First-principles data

- gaseous Cu(nacnac)(PF3), name: (N,N'-dimethyl-2,4-pentanediiminato)(trifluorophosphine)copper: binary-encounter-Bethe (BEB) theory on G0W0 levels//ωB97X-D3(BJ) (remark: not checked against measurements) electron-impact total ionization cross section (TICS) at 8 eV 0.269 Å², electron-impact total ionization cross section (TICS) at 10 eV 1.05 Å², electron-impact total ionization cross section (TICS) at 12 eV 2.17 Å², electron-impact total ionization cross section (TICS) at 15 eV 4.58 Å², electron-impact total ionization cross section (TICS) at 20 eV 10.6 Å², electron-impact total ionization cross section (TICS) at 30 eV 20.4 Å²
- gaseous Nb(NEt2)3, name: tris(diethylamido)niobium: binary-encounter-Bethe (BEB) theory on G0W0 levels//ωB97X-D3(BJ) (remark: not checked against measurements) electron-impact total ionization cross section (TICS) at 8 eV 1.03 Å², electron-impact total ionization cross section (TICS) at 10 eV 2.82 Å², electron-impact total ionization cross section (TICS) at 12 eV 4.91 Å², electron-impact total ionization cross section (TICS) at 15 eV 10.5 Å², electron-impact total ionization cross section (TICS) at 20 eV 21.8 Å², electron-impact total ionization cross section (TICS) at 30 eV 37.6 Å²
- gaseous TaHCl2, name: dichlorohydridotantalum: binary-encounter-Bethe (BEB) theory on G0W0 levels//ωB97X-D3(BJ) (remark: not checked against measurements) electron-impact total ionization cross section (TICS) at 8 eV 0.00620 Å², electron-impact total ionization cross section (TICS) at 10 eV 0.355 Å², electron-impact total ionization cross section (TICS) at 12 eV 0.789 Å², electron-impact total ionization cross section (TICS) at 15 eV 2.58 Å², electron-impact total ionization cross section (TICS) at 20 eV 5.80 Å², electron-impact total ionization cross section (TICS) at 30 eV 9.61 Å²
- gaseous MoCp(OMe)2, name: (cyclopentadienyl)dimethoxomolybdenum: binary-encounter-Bethe (BEB) theory on Hartree-Fock orbitals with an ωB97M-V threshold (remark: not checked against measurements; its ionization threshold is unsure) electron-impact total ionization cross section (TICS) at 8 eV 0.247 Å²
- gaseous W(CO)2, name: dicarbonyltungsten: binary-encounter-Bethe (BEB) theory on G0W0 levels//ωB97X-D3(BJ) (remark: not checked against measurements) electron-impact total ionization cross section (TICS) at 8 eV 0.117 Å², electron-impact total ionization cross section (TICS) at 10 eV 1.29 Å², electron-impact total ionization cross section (TICS) at 12 eV 2.42 Å², electron-impact total ionization cross section (TICS) at 15 eV 3.91 Å², electron-impact total ionization cross section (TICS) at 20 eV 6.72 Å², electron-impact total ionization cross section (TICS) at 30 eV 10.4 Å²
- gaseous Ni(acac), name: (acetylacetonato)nickel: binary-encounter-Bethe (BEB) theory on G0W0 levels//ωB97X-D3(BJ) (remark: not checked against measurements) electron-impact total ionization cross section (TICS) at 8 eV 0.0488 Å², electron-impact total ionization cross section (TICS) at 10 eV 0.595 Å², electron-impact total ionization cross section (TICS) at 12 eV 1.39 Å², electron-impact total ionization cross section (TICS) at 15 eV 3.09 Å², electron-impact total ionization cross section (TICS) at 20 eV 7.06 Å², electron-impact total ionization cross section (TICS) at 30 eV 13.0 Å²
- gaseous Mo(Me-amd)2, name: bis(N,N'-dimethylacetamidinato)molybdenum: binary-encounter-Bethe (BEB) theory on G0W0 levels//ωB97X-D3(BJ) (remark: not checked against measurements) electron-impact total ionization cross section (TICS) at 8 eV 0.996 Å², electron-impact total ionization cross section (TICS) at 10 eV 2.87 Å², electron-impact total ionization cross section (TICS) at 12 eV 5.22 Å², electron-impact total ionization cross section (TICS) at 15 eV 9.46 Å², electron-impact total ionization cross section (TICS) at 20 eV 18.1 Å², electron-impact total ionization cross section (TICS) at 30 eV 29.9 Å²
- gaseous Te(NH2)(OtBu), name: amido(tert-butoxo)tellurium: binary-encounter-Bethe (BEB) theory on Hartree-Fock orbitals with an ωB97M-V threshold (remark: not checked against measurements) electron-impact total ionization cross section (TICS) at 8 eV 0.000697 Å², electron-impact total ionization cross section (TICS) at 10 eV 0.663 Å², electron-impact total ionization cross section (TICS) at 12 eV 1.37 Å², electron-impact total ionization cross section (TICS) at 15 eV 3.07 Å², electron-impact total ionization cross section (TICS) at 20 eV 7.02 Å², electron-impact total ionization cross section (TICS) at 30 eV 13.0 Å²
- gaseous Ir(acac)(CO), name: (acetylacetonato)(carbonyl)iridium: binary-encounter-Bethe (BEB) theory on G0W0 levels//ωB97X-D3(BJ) (remark: not checked against measurements) electron-impact total ionization cross section (TICS) at 8 eV 0.119 Å², electron-impact total ionization cross section (TICS) at 10 eV 1.25 Å², electron-impact total ionization cross section (TICS) at 12 eV 2.74 Å², electron-impact total ionization cross section (TICS) at 15 eV 5.21 Å², electron-impact total ionization cross section (TICS) at 20 eV 10.6 Å², electron-impact total ionization cross section (TICS) at 30 eV 18.4 Å²
- gaseous Ga(NMe2), name: (dimethylamido)gallium: binary-encounter-Bethe (BEB) theory on Hartree-Fock orbitals with an ωB97M-V threshold (remark: not checked against measurements) electron-impact total ionization cross section (TICS) at 8 eV 0.0130 Å²
- gaseous CoCp(CO)(CNMe), name: carbonyl(cyclopentadienyl)(methyl isocyanide)cobalt: binary-encounter-Bethe (BEB) theory on Hartree-Fock orbitals with an ωB97M-V threshold (remark: not checked against measurements; its ionization threshold is unsure) electron-impact total ionization cross section (TICS) at 8 eV 0.403 Å², electron-impact total ionization cross section (TICS) at 10 eV 1.04 Å², electron-impact total ionization cross section (TICS) at 12 eV 1.87 Å², electron-impact total ionization cross section (TICS) at 15 eV 3.40 Å², electron-impact total ionization cross section (TICS) at 20 eV 7.17 Å², electron-impact total ionization cross section (TICS) at 30 eV 13.8 Å²
- gaseous Ru(allyl)(CO), name: (allyl)(carbonyl)ruthenium: binary-encounter-Bethe (BEB) theory on Hartree-Fock orbitals with an ωB97M-V threshold (remark: not checked against measurements) electron-impact total ionization cross section (TICS) at 8 eV 0.0364 Å²
- gaseous Zr(OH)2, name: dihydroxozirconium: binary-encounter-Bethe (BEB) theory on G0W0 levels//ωB97X-D3(BJ) (remark: not checked against measurements; a ground state's spin is unsure) electron-impact total ionization cross section (TICS) at 8 eV 0.668 Å², electron-impact total ionization cross section (TICS) at 10 eV 1.49 Å², electron-impact total ionization cross section (TICS) at 12 eV 2.19 Å², electron-impact total ionization cross section (TICS) at 15 eV 3.65 Å², electron-impact total ionization cross section (TICS) at 20 eV 5.66 Å², electron-impact total ionization cross section (TICS) at 30 eV 8.04 Å²
- gaseous FeCpH(CO), name: carbonyl(cyclopentadienyl)hydridoiron: binary-encounter-Bethe (BEB) theory on Hartree-Fock orbitals with an ωB97M-V threshold (remark: not checked against measurements) electron-impact total ionization cross section (TICS) at 8 eV 0.00854 Å², electron-impact total ionization cross section (TICS) at 12 eV 1.32 Å²
- gaseous Mn(OH)(Me-amd), name: (N,N'-dimethylacetamidinato)(hydroxo)manganese: binary-encounter-Bethe (BEB) theory on Hartree-Fock orbitals with an ωB97M-V threshold (remark: not checked against measurements; its ionization threshold is unsure) electron-impact total ionization cross section (TICS) at 8 eV 0.0682 Å², electron-impact total ionization cross section (TICS) at 10 eV 0.477 Å², electron-impact total ionization cross section (TICS) at 12 eV 0.995 Å², electron-impact total ionization cross section (TICS) at 15 eV 2.45 Å², electron-impact total ionization cross section (TICS) at 20 eV 6.01 Å², electron-impact total ionization cross section (TICS) at 30 eV 11.7 Å²
- gaseous iPr, name: isopropyl radical: binary-encounter-Bethe (BEB) theory on G0W0 levels//ωB97X-D3(BJ) (remark: not checked against measurements) electron-impact total ionization cross section (TICS) at 8 eV 0.0141 Å², electron-impact total ionization cross section (TICS) at 10 eV 0.245 Å², electron-impact total ionization cross section (TICS) at 12 eV 0.459 Å², electron-impact total ionization cross section (TICS) at 15 eV 1.16 Å², electron-impact total ionization cross section (TICS) at 20 eV 3.20 Å², electron-impact total ionization cross section (TICS) at 30 eV 6.21 Å²